Calculations on lithium calcium silicate (Li2CaSiO4) (I-42m, #121) with r²SCAN yield a shear modulus of 60 GPa and a Young's modulus of 151 GPa. With r²SCAN, we obtain for BaPd2S4(100) (P2_1/m, #11) a surface energy of 0.70 J/m². With r²SCAN, we obtain for Y7Rh3(10-12) (P6_3mc, #186) a surface energy of 1.10 J/m². With r²SCAN+U, with HSE06's ε∞, we obtain for orthorhombic chromium molybdate a static permittivity of 6.8. With Boltzmann equation in r²SCAN, we obtain for Sc2SnTe4 (C2/m) a share of the lattice thermal conductivity that is tunnelling between modes at 300 K by the Boltzmann equation in r2SCAN of 11.39 %, a ratio of the best direction's lattice thermal conductivity to the worst's at 300 K by the Boltzmann equation in r2SCAN of 1.65, a lattice thermal conductivity in its worst direction at 300 K by the Boltzmann equation in r2SCAN of 0.85 W/(m K), a mean width of the phonons, as a share of their frequency, at 300 K by the Boltzmann equation in r2SCAN of 3.68 %, a mean lattice thermal conductivity at 300 K by the Boltzmann equation in r2SCAN of 1.10 W/(m K) and a mean lattice thermal conductivity in r2SCAN at 300 K in grains of 50 nm of 0.8 W/(m K). With r²SCAN, we obtain for CaHfIr (P4/nmm, #129) an energy of formation of -0.68 eV per atom. With r²SCAN+rVV10, we obtain for Gd4Te7 (P-4m2) a volume of 30.6 Å³ per atom. With Meep, on r²SCAN with the gap of HSE06, we obtain for ordered Ga0.5Al1.5O3 (R-3, #148) a wire-grid extinction ratio at 193 nm of -0.1 dB and a wire-grid transmittance at 193 nm of 96 %.